Computed values

We ran HSE06 on a (010)-oriented film of MnCr2TaO8 (about 10 Å thick (on the ordered crystal's own axes), with S for the outermost O) (remark: doubtful: the cells may differ in a second way, such as a distortion that only some of them made, so their differences needn't come from the stated change) and found that its work function φ is 5.76 eV.
We ran r²SCAN on the hexagonal Hf6PtTe2 (10-10) surface (P-62m) (6.6 Å film) and found that its work function φ is 3.92 eV.
We ran HSE06 on the hexagonal CaZnPb (10-10) surface (P63mc) (12.2 Å film) (remark: doubtful) and found that its work function φ is 3.97 eV.
When the cubic HfMnIrRh (110) surface (F-43m) (6.6 Å film) is calculated with HSE06, the work function φ is 4.41 eV.
We ran r²SCAN+D3(BJ)-ATM on neutral V_Sn (site 2 of 2) in a sheet of SnBiSbTe4 (28-atom cell) and found that its work function φ is 5.19 eV.
When a (110)-oriented film of MgPtIn (about 11 Å thick, with Pb for the outermost In) is calculated with TM, the work function φ is 4.04 eV.
When the (100) surface of TiAl3N4 (I4/mmm) (10.3 Å film) is calculated with optB88-vdW, the work function φ is 2.49 eV.
When the monoclinic PdNiAu2Sn6 (010) surface (P21/c) (6.4 Å film) is calculated with HSE06, the work function φ is 4.37 eV.
We ran SCAN+rVV10 on the rhombohedral InAu3Sn3 (10-11) surface (R-3) (13.1 Å film) and found that its work function φ is 4.50 eV.
When the monoclinic MnAsSe (001) surface (P21/c) (8.0 Å film) is calculated with HSE06 (remark: doubtful), the work function φ is 4.63 eV.
When a (11-20)-oriented film of Hf4Sb2AsP (about 8 Å thick, with Bi for the outermost P) is calculated with HSE06, the work function φ is 4.13 eV.
We ran PBEsol on the (10-11) surface of HfCu2 (P6/mmm) (11.2 Å film) and found that its work function φ is 4.28 eV.
When the orthorhombic Zr3Ni (110) surface (Cmcm) (12.3 Å film) is calculated with LDA, the work function φ is 3.67 eV.
We ran r²SCAN on the orthorhombic BaSr2Ga2Si2 (100) surface (Immm) (10.4 Å film) and found that its work function φ is 3.09 eV.
When the orthorhombic Zr4N (110) surface (Cmce) (11.1 Å film) is calculated with r²SCAN+rVV10, the work function φ is 3.13 eV.
We ran r²SCAN+D3(BJ) on Bi_Se (next to 3 Pd) in a sheet of PdSnSe3 (1 in 12) (remark: doubtful) and found that its work function φ is 5.47 eV.
When the (10-11) surface of Cr2Pd2C (R-3m) (4.8 Å film) is calculated with r²SCAN+rVV10 (remark: doubtful: the run may have ended in a false, metastable or unconverged electronic or spin state), the work function φ is 4.54 eV.
We ran HISS on the hexagonal Hf3ZrIn3 (0001) surface (P63/m) (7.5 Å film) and found that its work function φ is 4.23 eV.
We ran LDA on the (11-20) surface of YNbN2 (P63/mmc) (4.7 Å film) and found that its work function φ is 2.65 eV.
When a (101)-oriented film of Fe2Co2Pd (about 11 Å thick (on the ordered crystal's own axes), with Ir for the outermost Co) is calculated with r²SCAN, the work function φ is 4.71 eV.
When the orthorhombic Ti3Ta (100) surface (Imm2) (5.6 Å film) is calculated with r²SCAN+D3(BJ)-ATM+SOC, the work function φ is 3.37 eV.
When the trigonal BaCaZn2Sn2 (11-20) surface (P-3m1) (9.3 Å film) is calculated with PBEsol, the work function φ is 3.25 eV.
When a neutral Ga-on-Se antisite in a sheet of GaSe (36-atom cell) is calculated with PBEsol (remark: doubtful), the work function φ is 4.82 eV.
We ran SCAN+rVV10 on the tetragonal CaAgCuSi2 (100) surface (I-4m2) (4.1 Å film) and found that its work function φ is 3.62 eV.
We ran BEEF-vdW on the tetragonal Pt3Cu4 (100) surface (I4/mmm) (5.5 Å film) and found that its work function φ is 5.61 eV.
We ran r²SCAN on the (100) surface of Pd2AuIn2 (P4/mbm) (7.4 Å film) and found that its work function φ is 4.42 eV.
We ran HSE06 on the (101) surface of Nb4NiP (P4/mcc) (5.8 Å film) and found that its work function φ is 3.99 eV.
When the monoclinic Ti5MnIr6 (001) surface (P2/m) (6.6 Å film) is calculated with r²SCAN (remark: not the ground state), the work function φ is 4.62 eV.
We ran PBEsol on the monoclinic Co2Ni3Al2 (001) surface (C2/m) (11.2 Å film) and found that its work function φ is 4.29 eV.
We ran r²SCAN on the monoclinic Au3Sn2Bi (100) surface (P21/m) (14.4 Å film) and found that its work function φ is 4.31 eV.
When the rhombohedral Mg3TiRh4 (10-10) surface (R-3m) (6.3 Å film) is calculated with HSE06, the work function φ is 4.06 eV.
When the hexagonal Y3Cu2In3 (10-10) surface (P-62m) (19.4 Å film) is calculated with r²SCAN, the work function φ is 3.44 eV.